Task: estimate the r²SCAN result for an H atom (neighbours Ga at 1.68 Å (which has 3 O), In at 1.92 Å (4 O); nearest O at 2.67 and 2.71 Å) at an O vacancy with one H 3.2 Å away (charge 0; as H on metal; the missing O was bonded to 3 In and 1 Ga; the metals nearest to the vacant site are In at 1.9 Å, Zn at 2.1 Å, In at 2.3 Å, Ga at 3.0 Å and Ga at 3.5 Å) in reduced-density amorphous InGaZnO4 (ρ = 5.53 g cm⁻³) (remark: a learned potential made the glass; this form is never the stable one in HSE06).
Answer: local s spin magnetization inside the PAW sphere 0.002 electrons